DFT results

Within PBE+D3(BJ), a freestanding sheet of TaS2 is found to have a near-Fermi-level density of states (DOS, window half-width ≈ 0.2 eV) of 0.743 states/eV per atom. Within PBE+D3(BJ), a freestanding sheet of VSSe (parallel-stacked bilayer, Se on top of V) is found to have a near-Fermi-level density of states (DOS, window half-width ≈ 0.2 eV) of 0.582 states/eV per atom, a spin polarization around the Fermi energy of -0.52 % and a largest atomic spin magnetic moment of 0.571 μB.